Simulation summary

[transition-state theory on ωB97M-V//r2SCAN+rVV10] NH2/NH-terminated β-Si3N4(0001) (6.0 NH2 nm⁻², 6.0 NH nm⁻²), reaction N-Hf(NEtMe)3* + NH3 → N-Hf(NH2)(NEtMe)2* + HNEtMe (co-reactant's ligand exchange; following N-H* + Hf(NEtMe)4 → N-Hf(NEtMe)3* + HNEtMe; the grafted Hf is bonded to one NH and one NH2 of the surface), 1.50 nm² cell (remark: r2SCAN+rVV10 missed its lab check on barriers): log₁₀ of the rate of crossing the barrier from the gas, per free site, in s⁻¹, at p = 1 Torr and T = 100 °C = -2.4, log₁₀ of the rate of crossing the barrier from the gas, per free site, in s⁻¹, at p = 1 Torr and T = 200 °C = -1.4, log₁₀ of the rate of crossing the barrier from the gas, per free site, in s⁻¹, at p = 1 Torr and T = 300 °C = -0.7, log₁₀ of the rate of crossing the barrier from the gas, per free site, in s⁻¹, at p = 1 Torr and T = 400 °C = -0.2, log k (base 10, s⁻¹) referenced to the adsorbed state, T = 100 °C = 0.9, log k (base 10, s⁻¹) referenced to the adsorbed state, T = 200 °C = 3.5
[transition-state theory on HSE06-D3(BJ)//r2SCAN+rVV10] amorphous SiO2 with an areal fluorine density of 4.1 atoms/nm², etch step (*O)2SiF2 + CF2(g) → (*O)SiF2-CF2-*O (CF2 inserting into the Si-O back bond), at a site with one Si that starts bonded to F at 1.56, F at 1.58, O at 1.60 and O at 1.61 Å, whose 1.61 Å bond breaks, 1.45 nm² cell (remark: r2SCAN+rVV10 missed its lab check on barriers; one patch of a glass that a learned potential made; one site of one small amorphous model; the surface is metastable, as it has a lower form): base-10 logarithm of the reaction rate in s⁻¹ per unoccupied site, starting from the gaseous reactant at 1 Torr and 25 °C = -6.4, base-10 logarithm of the reaction rate in s⁻¹ per unoccupied site, starting from the gaseous reactant at 1 Torr and 250 °C = -3.3, base-10 logarithm of the reaction rate in s⁻¹ per unoccupied site, starting from the gaseous reactant at 1 Torr and 600 °C = -1.5, decadic logarithm of the barrier-crossing rate constant in s⁻¹ from the adsorbed state at 25 °C = 1.6, decadic logarithm of the barrier-crossing rate constant in s⁻¹ from the adsorbed state at 250 °C = 5.7
[transition-state theory on RPBE//r2SCAN+rVV10] H-covered Si(001)-2×1 with unrebonded SB steps, reaction SiHCl(g) + H* → SiH2Cl* (insertion in a surface bond) at a surface Si atom at a step's edge, 4.73 nm² cell (remark: not checked against measurements): log₁₀ of the rate of crossing the barrier from the gas, per free site, in s⁻¹, at p = 1 Torr and T = 400 °C = -0.2, log₁₀ of the rate of crossing the barrier from the gas, per free site, in s⁻¹, at p = 1 Torr and T = 600 °C = 0.2, log₁₀ of the rate of crossing the barrier from the gas, per free site, in s⁻¹, at p = 1 Torr and T = 800 °C = 0.5, log₁₀ of the rate of crossing the barrier from the gas, per free site, in s⁻¹, at p = 1 Torr and T = 1000 °C = 0.7
[transition-state theory on RPBE//r2SCAN+rVV10] otherwise hydrogen-covered silicon (001)-(2×1) surface with SB steps in the rebonded configuration, reaction GeH4(g) → GeH3* + H* (dissociative adsorption) at two neighbouring rebonded atoms at a step's foot (bare Ge and bare Ge), 4.73 nm² cell (remark: r2SCAN+rVV10 missed its lab check on barriers): log₁₀ of the rate of crossing the barrier from the gas, per free site, in s⁻¹, at p = 1 Torr and T = 400 °C = 2.1, log₁₀ of the rate of crossing the barrier from the gas, per free site, in s⁻¹, at p = 1 Torr and T = 600 °C = 2.3, log₁₀ of the rate of crossing the barrier from the gas, per free site, in s⁻¹, at p = 1 Torr and T = 800 °C = 2.5, log₁₀ of the rate of crossing the barrier from the gas, per free site, in s⁻¹, at p = 1 Torr and T = 1000 °C = 2.7
[transition-state theory on RPBE//r2SCAN+rVV10] clean InP(001)-2×4 with mixed dimers, reaction Al(CH3)3(g) → Al(CH3)2* + CH3* (dissociative adsorption; Al(CH3)2 goes to the P atom and CH3 to the In atom) at the two atoms of one dimer (bare In and bare P), 2.77 nm² cell (remark: r2SCAN+rVV10 missed its lab check on barriers): log₁₀ of the rate of crossing the barrier from the gas, per free site, in s⁻¹, at p = 1 Torr and T = 700 °C = 1.8
[transition-state theory on rev-vdW-DF2//r2SCAN+rVV10] fluorinated hexagonal wurtzite (P6_3mc) ZnO(10-10) with 11.9 F/nm², ligand transfer F* + SiHCl(CH3)2 → H* + SiFCl(CH3)2, which hands H to a top Zn atom (originally bonded to 4 F and 1 O), 1.34 nm² cell (remark: r2SCAN+rVV10 missed its lab check on barriers; other bonds change too; the surface is metastable, as it has a lower form): log10 of the rate per vacant site in s⁻¹ for barrier crossing from the gas phase, 1 Torr and 150 °C = -1.9, log10 of the rate per vacant site in s⁻¹ for barrier crossing from the gas phase, 1 Torr and 250 °C = -1.4, log10 of the rate per vacant site in s⁻¹ for barrier crossing from the gas phase, 1 Torr and 350 °C = -1.1, common logarithm of the elementary-step rate constant in s⁻¹ at 150 °C, referenced to the adsorbed state = 5.7, common logarithm of the elementary-step rate constant in s⁻¹ at 250 °C, referenced to the adsorbed state = 7.0, common logarithm of the elementary-step rate constant in s⁻¹ at 350 °C, referenced to the adsorbed state = 7.9
[transition-state theory on r2SCAN+rVV10] monolayer MoS2, with one top S in 16 missing, etch step CCl4(g) → CCl3 (near the surface, with no covalent bond to it) + Cl (on 3 Mo) (CCl4 breaking its C-Cl bond), 1.40 nm² cell (remark: not checked against measurements; the path was followed in a higher electronic state): log10 of the rate per vacant site in s⁻¹ for barrier crossing from the gas phase, 1 Torr and 25 °C = 0.7, log10 of the rate per vacant site in s⁻¹ for barrier crossing from the gas phase, 1 Torr and 250 °C = 1.2, log10 of the rate per vacant site in s⁻¹ for barrier crossing from the gas phase, 1 Torr and 600 °C = 1.6, common logarithm of the elementary-step rate constant in s⁻¹ at 25 °C, referenced to the adsorbed state = 5.5, common logarithm of the elementary-step rate constant in s⁻¹ at 250 °C, referenced to the adsorbed state = 8.4, common logarithm of the elementary-step rate constant in s⁻¹ at 600 °C, referenced to the adsorbed state = 9.9
[transition-state theory on HSE06-D3(BJ)//r2SCAN+rVV10] Ge(100)-(2×1):Cl with one Cl on each dimer atom, etch step (*Ge)2GeCl2 + HCl(g) → (*Ge)GeCl3 + *GeH (HCl breaking the Ge-Ge back bond; once the site has reacted with 1 HCl), 1.28 nm² cell (remark: r2SCAN+rVV10 missed its lab check on barriers; includes the strain of a crowded layer): log10 of the rate per vacant site in s⁻¹ for barrier crossing from the gas phase, 1 Torr and 25 °C = -21.6, log10 of the rate per vacant site in s⁻¹ for barrier crossing from the gas phase, 1 Torr and 250 °C = -11.2, log10 of the rate per vacant site in s⁻¹ for barrier crossing from the gas phase, 1 Torr and 600 °C = -5.5, common logarithm of the elementary-step rate constant in s⁻¹ at 25 °C, referenced to the adsorbed state = -15.9, common logarithm of the elementary-step rate constant in s⁻¹ at 250 °C, referenced to the adsorbed state = -4.3